Ba2CaIrO6 (space group Fm-3m), +2.4% uniaxial strain along [001], other dimensions held / DFT-PBE (remark: not the ground state; doubtful) / D(E) averaged from about 0.2 eV below to about 0.2 eV above EF 0.167 states/eV per atom / DOS spin polarization near EF 23.50 %
B2 CoGa (space group Pm-3m) / DFT-PBEsol / D(E) averaged from about 0.2 eV below to about 0.2 eV above EF 0.614 states/eV per atom / mean magnitude of the group velocity on the Fermi surface 2.577 10⁵ m/s
orthorhombic MoW₂Nb (space group Pmmm, orthorhombic), (001) plane strained biaxially by -0.5% / PW91 / D(E) averaged from about 0.2 eV below to about 0.2 eV above EF 0.439 states/eV per atom / mean magnitude of the group velocity on the Fermi surface 7.464 10⁵ m/s
hexagonal CdSiO₂ (space group P-6m2, hexagonal) / DFT-PBE / D(E) averaged from about 0.2 eV below to about 0.2 eV above EF 0.055 states/eV per atom
SbVSe4, sheet / DFT-PBE / D(E) averaged from about 0.2 eV below to about 0.2 eV above EF 0.661 states/eV per atom / DOS spin polarization near EF 38.60 % / maximum spin magnetic moment on a single atom 1.136 μ_B
trigonal ordered LiGaS₀.₅Se₁.₅ (space group P3m1, trigonal) / optB88-vdW (remark: doubtful) / D(E) averaged from about 0.2 eV below to about 0.2 eV above EF 0.159 states/eV per atom
rhombohedral Al₂ScRuO₆ (space group R3, rhombohedral) / revPBE / D(E) averaged from about 0.2 eV below to about 0.2 eV above EF 0.551 states/eV per atom / DOS spin polarization near EF -99.81 % / maximum spin magnetic moment on a single atom 0.813 μ_B
rock salt NbC (space group Fm-3m, cubic) / DFT-PBEsol / D(E) averaged from about 0.2 eV below to about 0.2 eV above EF 0.368 states/eV per atom / mean magnitude of the group velocity on the Fermi surface 8.033 10⁵ m/s / isotropic shear modulus μ (Hill approximation) 214.6 GPa / Young's modulus (Voigt–Reuss–Hill average) 526.4 GPa / elastic stiffness constant C11 706.1 GPa / elastic stiffness constant C12 127.9 GPa; vs measured: shear modulus = 188 GPa (B1, 300 K), Young's modulus = 580 GPa, C11 = 620 GPa (rock salt, single crystal), C12 = 200 GPa (rock salt, single crystal)
orthorhombic ordered Zr₀.₂₅Hf₀.₇₅Si (space group Pmm2, orthorhombic), at 12 gigapascals / DFT-PBEsol / D(E) averaged from about 0.2 eV below to about 0.2 eV above EF 0.402 states/eV per atom
hcp Y (space group P63/mmc) / DFT-PBEsol / D(E) averaged from about 0.2 eV below to about 0.2 eV above EF 1.943 states/eV per atom / mean magnitude of the group velocity on the Fermi surface 2.782 10⁵ m/s / orientationally averaged unscreened plasma frequency 4.196 eV / basal-plane Drude plasma energy ħω_p 3.534 eV / c-axis unscreened plasma energy 5.275 eV / direction-averaged ρλ 9.812 10⁻¹⁶ Ω m²
cubic TiPtLa₂S₆ (space group Fm-3m, cubic), cell parameters taken from La₂NiTiS₆ / DFT-PBEsol / D(E) averaged from about 0.2 eV below to about 0.2 eV above EF 0.453 states/eV per atom
HfTiN2 (space group Pmmn) / DFT (r2SCAN) / D(E) averaged from about 0.2 eV below to about 0.2 eV above EF 0.359 states/eV per atom